Calculations on silicon lanthanum oxynitride glass (La/(Si+La) = 0.35, N/(N+O) = 0.65) with r²SCAN+rVV10 (remark: a learned potential made the glass) yield a Cahill-Pohl minimum thermal conductivity at 300 K of 1.0 W/(m K), a Cahill-Pohl minimum thermal conductivity at high temperature of 1.2 W/(m K), a longitudinal speed of sound of 5.91 km/s and a transverse speed of sound of 3.15 km/s.

With r²SCAN+rVV10, we obtain for In0.88Si0.06Zn0.06O1.5 glass (remark: a learned potential made the glass) a Cahill-Pohl minimum thermal conductivity at 300 K of 0.91 W/(m K), a Cahill-Pohl minimum thermal conductivity at high temperature of 1.0 W/(m K), a longitudinal speed of sound of 5.14 km/s and a transverse speed of sound of 2.55 km/s.

Calculations on a-Te<sub>46</sub>Se<sub>40</sub>Ge<sub>14</sub> with r²SCAN+rVV10 (remark: a learned potential made the glass; its conductivities tend to be high) yield a Cahill-Pohl minimum thermal conductivity at 300 K of 0.23 W/(m K), a Cahill-Pohl minimum thermal conductivity at high temperature of 0.24 W/(m K), a longitudinal speed of sound of 2.12 km/s and a transverse speed of sound of 1.13 km/s.

With r²SCAN+rVV10, we obtain for Zn0.46Si0.3Ga0.24O1.42 glass (remark: a learned potential made the glass) a Cahill-Pohl minimum thermal conductivity at 300 K of 0.98 W/(m K), a Cahill-Pohl minimum thermal conductivity at high temperature of 1.1 W/(m K), a longitudinal speed of sound of 5.27 km/s and a transverse speed of sound of 2.74 km/s.